DFT results

| formula | space group | theory | calculated least direct gap [eV] |
|---|---|---|---|
| In3TeS2Cl3 | Cmc21 | HSE06 | 2.87 |